DFT results

Ti(OiPr)4 adsorbed on W(110), with half a layer of O in threefold hollows (2×1), adsorbed without dissociation, 0.59/nm² | rev-vdW-DF2 | shortest bond from adsorbate O to surface W: 2.13 angstrom